When a substitutional Au impurity at the Ga site in IGZO in P2/m (Ga and Zn ordered in rows, charge 0, atom: Zn with 5 O at 1.91 to 2.42 Å, 3.7 Å from the defect) is calculated with r2SCAN, the Bader charge of Zn (ground state) is 1.32 e and the change in the Bader charge of Zn (from the perfect crystal) is -0.01 e. When an In atom (neighbours O at 2.09, 2.11, 2.12, 2.22 and 2.29 Å; nearest metal Ga at 3.13 Å; 5.04 Å from the defect) at an O vacancy holding one H (charge 0; as H on metal; the missing O was bonded to 1 In and 2 Ga; nearest metals Ga at 1.9 Å, In at 1.9 Å, Ga at 2.1 Å, Ga at 3.1 Å and Ga at 3.6 Å) in amorphous oxide with a metal composition of In:Ga:Zn = 2:3:1 is calculated with r2SCAN (remark: a learned potential made the glass; this form is never the stable one in HSE06), the net s spin on the atom (in its PAW sphere) is 0.002 electrons, the net p spin on the atom (in its PAW sphere) is 0.001 electrons and the net d spin on the atom (in its PAW sphere) is 0.001 electrons. We ran ωB97M-V//ωB97X-D3(BJ) on the unimolecular decomposition of the free CoF2 cation to F + CoF⁺ (remark: not checked against measurements) and found that its dissociation energy at 0 K is 2.70 eV. We ran r2SCAN+rVV10 on tris(acetylacetonato)ruthenium adsorbed on (0001) surface of β-Si3N4 with 6.0 OH and 6.0 NH groups per square nanometre (surface cell area 1.50 nm²) (remark: a lower, reacted state exists; the slab has a lower form) and found that its shortest distance from the molecule's O to the surface's H is 1.70 Å and its net Bader charge of the adsorbed molecule is 0.06 e. When pseudomorphic Al/Mo(100) is calculated with PBEsol (remark: the same calculation in r2SCAN+rVV10 missed its lab check on wetting), the energy per atom to add monolayer 1 from the unstrained bulk metal (negative if it wets) is -1.70 eV, the energy per atom to add monolayer 2 from the unstrained bulk metal is 0.13 eV, the energy per atom to add monolayer 3 from the unstrained bulk metal is -0.18 eV, the change in surface energy from the first monolayer, against the bulk metal is -2.78 J/m², the binding energy per atom of the first monolayer against free atoms (positive if bound) is 5.51 eV and the energy per atom to bury the first monolayer under the substrate's top layer is 1.97 eV. We ran ωB97M-V/SMD//B3LYP-D4 with 12 explicit outer waters on ligand substitution in water ([VOF(OH)(H2O)3]⁺ + HF ⇄ [VOF2(H2O)3]⁺ + H2O) (remark: not checked against measurements, and ωB97M-V/SMD's mean absolute error on binding constants is 1.8 log units) and found that its log10 of the equilibrium constant at 25 °C is 1.6 and its standard Gibbs energy of reaction at 25 °C is -9.3 kJ/mol. When an In atom (bonded to 5 O; 2.98 Å from the defect) at an O vacancy (charge 0; the missing O was bonded to 3 In; nearest metals In at 1.5 Å, In at 1.9 Å, In at 2.6 Å, In at 3.0 Å and In at 3.5 Å) in amorphous oxide with a metal composition of In:Ga:Zn = 10:1:1 is calculated with LAK on r2SCAN geometries (remark: such values missed their lab check, which had only other elements; a learned potential made the glass), the quadrupole coupling C_Q of ¹¹⁵In is 229 MHz. When a single Ir adatom on chlorinated monoclinic HfO2(-111), with 2.3 terminal Cl and 6.9 bridging Cl per nm² (incl. any reaction with the surface) is calculated with HSE06+D3(BJ)//r2SCAN+rVV10 (remark: the same calculation in r2SCAN+rVV10 missed its lab check; it reacts with the surface, and a lower structure may well be missing), the binding energy against the free atom (positive if bound) is 3.83 eV. When an isolated slab with 5 metal-atom layers built from bulk P42/nmc Hf0.5Zr0.5O2 in the (101) orientation (layered order with alternate Hf and Zr planes, 3.6 × 3.6 × 5.2 Å reference cell for indices, 1×2 in-plane repeat, no surface passivation) is calculated with r2SCAN+rVV10 (remark: not checked against measurements), the mean bond length of O bound to 2 cations (at the face with the higher vacuum level) is 2.06 Å, the mean Bader charge of O bound to 2 cations (at the face with the higher vacuum level) is -1.30 e, the mean bond length of O bound to 3 cations (at the face with the higher vacuum level) is 2.22 Å, the mean Bader charge of O bound to 3 cations (at the face with the higher vacuum level) is -1.34 e, the mean bond length of O bound to 4 cations (at the face with the higher vacuum level) is 2.21 Å and the mean Bader charge of O bound to 4 cations (at the face with the higher vacuum level) is -1.34 e. We ran r2SCAN+rVV10//rev-vdW-DF2 on the H-transfer step from adsorbed CH2C(C)OH to the Rh(211) surface, CH2C(C)OH* → CHC(C)OH* + H* (remark: the same calculation in rev-vdW-DF2 missed its lab check; the slab's lower magnetic state isn't used) and found that its activation barrier from the adsorbed reactant is 0.23 eV. We ran one-shot HSE06 on r2SCAN+rVV10 orbitals and geometries on an isolated TiO2(110) slab of 13 cation layers cleaved from bulk anatase (I41/amd) (clean surface) (remark: not checked against measurements; these methods wrongly put other TiO2 phases below rutile) and found that its energy relative to the bulk rutile (P42/mnm) phase is 209.7 meV per cation and its energy of the crystal that it was cut from relative to the bulk rutile (P42/mnm) phase is -90.5 meV per cation. We ran LAK on r2SCAN geometries on an O atom (bonded to 2 In, 1 Ga and 1 Zn; 3.23 Å from the defect) at interstitial H (charge -1; as a hydroxyl; nearest metals Ga at 2.5 Å, In at 2.7 Å, Ga at 2.8 Å, In at 3.0 Å and Zn at 3.1 Å) in amorphous oxide with a metal composition of In:Ga:Zn = 1:1:2 (remark: such values missed their lab check; a learned potential made the glass; the structure isn't a minimum in HSE06; metals trap two of the electrons, and in HSE06 such forms are almost never as stable as charge +1; includes a lasting rearrangement of the glass) and found that its quadrupole coupling C_Q of ¹⁷O is 0.96 MHz. When monoclinic (P21/c) Hf0.5Zr0.5O2 with Al on 12.5% of the cation sites, Si on 6.25% of the cation sites and compensating vacancies on 3.12% of the O sites (stress-free, one quasi-random Hf13Zr13Al4Si2O62 cell) is calculated with r2SCAN, the mean static permittivity (at fixed strain) is 17.5, the lowest principal static permittivity (at fixed strain) is 15.5, the middle principal static permittivity (at fixed strain) is 18.3 and the highest principal static permittivity (at fixed strain) is 18.8. We ran transition-state theory on HSE06-D3(BJ)//r2SCAN+rVV10 on acetic acid adsorbed on Cu2O(100) with 5.6 bridging OH per nm² (a model of copper's native oxide) (1.43 nm² cell, gas at 10 Pa) (remark: not checked against measurements) and found that its log10 of the equilibrium fractional coverage by the intact molecule, ignoring reactions (250 °C) is -5.1. We ran RPBE on rescaled r2SCAN geometries on one hydrogen atom introduced into the amorphous Ti35Si22N43 structure (in one cell, at the highest saddle of the easiest endless path, with nearby atoms Si 1.89, Ti 2.20, Ti 2.37, Ti 2.49, Ti 2.78 Å away, without zero-point energy) (remark: not checked against measurements; for H in metallic glasses such barriers are mostly above the measured ones; a learned potential made the glass) and found that its activation energy of permeation (per atom, from H2 gas) is 1.04 eV and its activation energy of diffusion is 1.09 eV. We ran scalar-relativistic LDA on an isolated As⁰–Sr⁰ atom pair (head-on impact, CM-frame energies, lowest electronic state obtained) (remark: not checked against measurements) and found that its distance of closest approach (at 1 eV) is 2.012 Å, its distance of closest approach (at 3 eV) is 1.890 Å, its distance of closest approach (at 10 eV) is 1.664 Å, its distance of closest approach (at 30 eV) is 1.402 Å, its distance of closest approach (at 100 eV) is 1.110 Å and its distance of closest approach (at 300 eV) is 0.846 Å.